aqueous conversion of [Ce(C5H7O2)(OH)(H2O)5]⁺ (dodecahedral, doublet, ligand bound by 2 carbonyl O) to [Ce(C5H7O2)(OH)(H2O)3]⁺ (octahedral, doublet, ligand bound by 2 carbonyl O), balanced by liquid water; ligand, in any protonation state: acetylacetonate
functional: ωB97M-V/SMD//B3LYP-D4 with no outer waters
remark: not checked against measurements
standard Gibbs energy change at 25 °C: -0.8 kJ/mol

aqueous conversion of [Co(NH2OH)2(H2O)4]²⁺ (octahedral, quartet, ligand bound by 1 O on N and 1 amine N, protonated at O on N and amine N) to [Co(NH2OH)2(H2O)3]²⁺ (square pyramidal, quartet, ligand bound by 1 O on N and 1 amine N, protonated at O on N and amine N), balanced by liquid water; ligand, in any protonation state: hydroxylamine
functional: PBE0-D3(BJ)/SMD//B3LYP-D4 with no outer waters
remark: not checked against measurements
standard Gibbs energy change at 25 °C: 22.5 kJ/mol

aqueous conversion of [Zn(C6H4N3)(H2O)5]⁺ (octahedral, singlet, ligand bound by 1 ring N) to [Zn(C6H5N3)(OH)(H2O)3]⁺ (trigonal bipyramidal, singlet, ligand bound by 1 ring N, protonated at ring N), balanced by liquid water; ligand, in any protonation state: benzotriazole
functional: r²SCAN-D4/SMD//B3LYP-D4 with no outer waters
remark: not checked against measurements
standard Gibbs energy change at 25 °C: 18.0 kJ/mol

aqueous conversion of [In(HPO4)(H2O)5]⁺ (octahedral, singlet, ligand bound by 1 phosphoryl O, protonated at phosphoryl O) to [In(HPO4)(H2O)6]⁺ (pentagonal bipyramidal, singlet, ligand bound by 1 phosphoryl O, protonated at phosphoryl O), balanced by liquid water; ligand, in any protonation state: phosphate
functional: r²SCAN-D4/SMD//B3LYP-D4 with no outer waters
remark: not checked against measurements
standard Gibbs energy change at 25 °C: 19.4 kJ/mol

aqueous conversion of [Ni(C2H7NO)(H2O)4]²⁺ (octahedral, triplet, ligand bound by 1 alcohol OH and 1 amine N, protonated at coordinated alcohol O) to [Ni(C2H7NO)(H2O)5]²⁺ (octahedral, triplet, ligand bound by 1 amine N, protonated at alcohol O), balanced by liquid water; ligand, in any protonation state: ethanolamine
functional: PBE0-D3(BJ)/SMD//B3LYP-D4 with no outer waters
remark: not checked against measurements
standard Gibbs energy change at 25 °C: 17.4 kJ/mol

the aqueous conversion of [Hg(C2O4)(H2O)3] (distorted square pyramidal, singlet, ligand bound by 2 carboxyl O) to [Hg(C2HO4)(OH)(H2O)] (T-shaped, singlet, ligand bound by 1 carboxyl O, protonated at carboxyl O), balanced by liquid water; ligand, in any protonation state: oxalate
functional: ωB97M-V/SMD//B3LYP-D4 with no outer waters
remark: not checked against measurements
standard Gibbs energy change at 25 °C: 2.3 kJ/mol

aqueous conversion of [CeBr(H2O)8]²⁺ (tricapped trigonal prismatic, doublet) to [CeBr(H2O)6]²⁺ (pentagonal bipyramidal, doublet), atom balance closed with H2O(liq)
functional: LC-ωPBE-D3(BJ)/SMD//B3LYP-D4 with no outer waters
remark: not checked against measurements
standard Gibbs energy change at 25 °C: 8.4 kJ/mol

aqueous conversion of [MoO2(C2H3O3)(OH)(H2O)] (distorted octahedral, singlet, ligand bound by 1 alcohol OH and 1 carboxyl O, protonated at coordinated alcohol O) to [MoO2(C2H3O3)(OH)] (trigonal bipyramidal, singlet, ligand bound by 1 alcohol O and 1 carboxyl O, protonated at carboxyl O), balanced by liquid water; ligand, in any protonation state: glycolate
functional: PBE0-D3(BJ)/SMD//B3LYP-D4 with no outer waters
remark: not checked against measurements
standard Gibbs energy change at 25 °C: -6.3 kJ/mol

aqueous conversion of [CdCl2(OH)(H2O)2]⁻ (trigonal bipyramidal, singlet) to [CdCl2(OH)]⁻ (trigonal planar, singlet), atom balance closed with H2O(liq)
functional: r²SCAN-D4/SMD//B3LYP-D4 with no outer waters
remark: not checked against measurements
standard Gibbs energy change at 25 °C: 4.8 kJ/mol

aqueous conversion of [Cu(C2H3N)(H2O)5]²⁺ (octahedral, doublet, ligand bound by 1 N) to [Cu(C2H3N)(H2O)4]²⁺ (square pyramidal, doublet, ligand bound by 1 N), balanced by liquid water; ligand, in any protonation state: acetonitrile
functional: ωB97M-V/SMD//B3LYP-D4 with no outer waters
remark: not checked against measurements
standard Gibbs energy change at 25 °C: 5.8 kJ/mol

aqueous conversion of [NbO(O2)(OH)(H2O)3] (distorted pentagonal bipyramidal, singlet, ligand bound by 2 O) to [Nb(O2)(OH)3(H2O)] (trigonal prismatic, singlet, ligand bound by 2 O), balanced by liquid water; ligand, in any protonation state: peroxide
functional: r²SCAN-D4/SMD//B3LYP-D4 with no outer waters
remark: not checked against measurements
standard Gibbs energy change at 25 °C: -12.3 kJ/mol

the aqueous conversion of [InI(H2O)5]²⁺ (octahedral, singlet) to [InI(H2O)6]²⁺ (pentagonal bipyramidal, singlet), balanced by liquid water
functional: LC-ωPBE-D3(BJ)/SMD//B3LYP-D4 with no outer waters
remark: not checked against measurements
standard Gibbs energy change at 25 °C: 24.2 kJ/mol

aqueous conversion of [SiO(H2SiO4)(H3SiO4)(OH)]²⁻ (tetrahedral, singlet, ligand bound by 2 O, protonated at O ×5) to [Si(H2SiO4)(H3SiO4)(OH)3]²⁻ (trigonal bipyramidal, singlet, ligand bound by 2 O, protonated at O ×5), balanced by liquid water; ligand, in any protonation state: silicate
functional: LC-ωPBE-D3(BJ)/SMD//B3LYP-D4 with no outer waters
remark: not checked against measurements
standard Gibbs energy change at 25 °C: 30.1 kJ/mol

aqueous conversion of [Hg(NO3)(H2O)5]⁺ (octahedral, singlet, ligand bound by 1 O) to [Hg(NO3)(H2O)4]⁺ (octahedral, singlet, ligand bound by 2 O), balanced by liquid water; ligand, in any protonation state: nitrate
functional: r²SCAN-D4/SMD//B3LYP-D4 with no outer waters
remark: not checked against measurements
standard Gibbs energy change at 25 °C: -5.4 kJ/mol

aqueous conversion of [In(NH3)(OH)(H2O)4]²⁺ (octahedral, singlet) to [In(NH3)(OH)(H2O)3]²⁺ (trigonal bipyramidal, singlet), atom balance closed with H2O(liq)
functional: LC-ωPBE-D3(BJ)/SMD//B3LYP-D4 with no outer waters
remark: not checked against measurements
standard Gibbs energy change at 25 °C: 17.8 kJ/mol

aqueous conversion of [Fe(OH)2(H2O)3] (distorted trigonal bipyramidal, quintet) to [Fe(OH)2(H2O)] (trigonal planar, quintet), atom balance closed with H2O(liq)
functional: r²SCAN-D4/SMD//B3LYP-D4 with no outer waters
remark: not checked against measurements
standard Gibbs energy change at 25 °C: 8.8 kJ/mol

aqueous conversion of [TiO(SO4)(H2O)4] (distorted octahedral, singlet, ligand bound by 1 sulfuryl O) to [Ti(SO4)(OH)2(H2O)3] (octahedral, singlet, ligand bound by 1 sulfuryl O), balanced by liquid water; ligand, in any protonation state: sulfate
functional: PBE0-D3(BJ)/SMD//B3LYP-D4 with no outer waters
remark: not checked against measurements
standard Gibbs energy change at 25 °C: -4.7 kJ/mol

aqueous conversion of [Ru(NH3)(OH)4(H2O)] (octahedral, triplet) to [Ru(NH3)(OH)4(H2O)] (octahedral, singlet)
functional: ωB97M-V/SMD//B3LYP-D4 with no outer waters
remark: not checked against measurements
standard Gibbs energy change at 25 °C: 19.2 kJ/mol

aqueous conversion of [Co(C2H7O7P2)(H2O)4]⁺ (octahedral, quartet, ligand bound by 2 phosphoryl O, protonated at alcohol O and phosphoryl O ×3) to [Co(C2H7O7P2)(H2O)5]⁺ (octahedral, quartet, ligand bound by 1 phosphoryl O, protonated at alcohol O and phosphoryl O ×3), balanced by liquid water; ligand, in any protonation state: 1-hydroxyethane-1,1-diphosphonate
functional: PBE0-D3(BJ)/SMD//B3LYP-D4 with no outer waters
remark: not checked against measurements
standard Gibbs energy change at 25 °C: 0.5 kJ/mol

aqueous conversion of [Co(C3H2O4)(H2O)4] (octahedral, quartet, ligand bound by 2 carboxyl O) to [Co(C3H2O4)(H2O)5] (octahedral, quartet, ligand bound by 1 carboxyl O), balanced by liquid water; ligand, in any protonation state: malonate
functional: r²SCAN-D4/SMD//B3LYP-D4 with no outer waters
remark: not checked against measurements
standard Gibbs energy change at 25 °C: 16.9 kJ/mol

aqueous conversion of [VO2(H3PO4)(H2O)3]⁺ (distorted octahedral, singlet, ligand bound by 1 phosphoryl O, protonated at phosphoryl O ×3) to [VO(H2PO4)(OH)(H2O)3]⁺ (octahedral, singlet, ligand bound by 1 phosphoryl O, protonated at phosphoryl O ×2), balanced by liquid water; ligand, in any protonation state: phosphate
functional: ωB97M-V/SMD//B3LYP-D4 with no outer waters
remark: not checked against measurements
standard Gibbs energy change at 25 °C: 4.7 kJ/mol

the aqueous conversion of [WO2Cl(OH)2(H2O)]⁻ (distorted octahedral, singlet) to [WO3Cl]⁻ (tetrahedral, singlet), balanced by liquid water
functional: ωB97M-V/SMD//B3LYP-D4 with no outer waters
remark: not checked against measurements
standard Gibbs energy change at 25 °C: 10.4 kJ/mol

aqueous conversion of [Ti(NH3)(OH)4] (trigonal bipyramidal, singlet) to [TiO(NH3)(OH)2] (tetrahedral, singlet), atom balance closed with H2O(liq)
functional: PBE0-D3(BJ)/SMD//B3LYP-D4 with no outer waters
remark: not checked against measurements
standard Gibbs energy change at 25 °C: 12.1 kJ/mol

aqueous conversion of [Cu(C2H6O7P2)(H2O)3] (square pyramidal, doublet, ligand bound by 2 phosphoryl O, protonated at alcohol O and phosphoryl O ×2) to [Cu(C2H6O7P2)(H2O)4] (octahedral, doublet, ligand bound by 2 phosphoryl O, protonated at alcohol O and phosphoryl O ×2), balanced by liquid water; ligand, in any protonation state: 1-hydroxyethane-1,1-diphosphonate
functional: ωB97M-V/SMD//B3LYP-D4 with no outer waters
remark: not checked against measurements
standard Gibbs energy change at 25 °C: 6.0 kJ/mol